Within r²SCAN, barylite-1O (Be2BaSi2O7) is found to have a ferroelectric switching barrier (upper bound) of 162 meV atom⁻¹, a polar well depth ΔE per atom (upper bound) of 162 meV atom⁻¹, an upper limit on the intrinsic ferroelectric switching field Esw of 405 MV/cm and a nonpolar reference energy per atom above the polar state of 162 meV atom⁻¹. monoclinic Sn4Ca3SrO12 [Pm] was studied in r²SCAN, where its ferroelectric switching barrier (upper bound) equals 53.2 meV atom⁻¹, its polar well depth ΔE per atom (upper bound) equals 53.2 meV atom⁻¹, its upper limit on the intrinsic ferroelectric switching field Esw equals 481 MV/cm and its nonpolar reference energy per atom above the polar state equals 53.2 meV atom⁻¹. Within r2SCAN+rVV10, orthorhombic MgSr2P2 [Cmc2_1] is found to have a ferroelectric switching barrier (upper bound) of 104 meV atom⁻¹, a polar well depth ΔE per atom (upper bound) of 104 meV atom⁻¹, an upper limit on the intrinsic ferroelectric switching field Esw of 99.0 MV/cm and a nonpolar reference energy per atom above the polar state of 104 meV atom⁻¹. hexagonal SrLiPO4 [P6_1] was studied in r²SCAN, where its ferroelectric switching barrier (upper bound) equals 146 meV atom⁻¹, its polar well depth ΔE per atom (upper bound) equals 35.9 meV atom⁻¹, its upper limit on the intrinsic ferroelectric switching field Esw equals 291 MV/cm and its nonpolar reference energy per atom above the polar state equals 35.9 meV atom⁻¹. orthorhombic NbBiCa2O6 [Cmc2_1] was studied in r²SCAN, where its ferroelectric switching barrier (upper bound) equals 281 meV atom⁻¹, its polar well depth ΔE per atom (upper bound) equals 186 meV atom⁻¹, its upper limit on the intrinsic ferroelectric switching field Esw equals 123 MV/cm and its nonpolar reference energy per atom above the polar state equals 281 meV atom⁻¹. Within r2SCAN+rVV10, Na6MnSe4 [P63mc] is found to have a ferroelectric switching barrier (upper bound) of 50.5 meV atom⁻¹, a polar well depth ΔE per atom (upper bound) of 50.5 meV atom⁻¹ and a nonpolar reference energy per atom above the polar state of 50.5 meV atom⁻¹. Ag2HgSiS4 [Pmn21] was studied in r²SCAN, where its ferroelectric switching barrier (upper bound) equals 227 meV atom⁻¹, its polar well depth ΔE per atom (upper bound) equals 227 meV atom⁻¹, its upper limit on the intrinsic ferroelectric switching field Esw equals 45.4 MV/cm and its nonpolar reference energy per atom above the polar state equals 227 meV atom⁻¹. Within r²SCAN, monoclinic PdCuF4 [Pc] is found to have a ferroelectric switching barrier (upper bound) of 391 meV atom⁻¹, a polar well depth ΔE per atom (upper bound) of -20.6 meV atom⁻¹, an upper limit on the intrinsic ferroelectric switching field Esw of 305 MV/cm and a nonpolar reference energy per atom above the polar state of -20.6 meV atom⁻¹.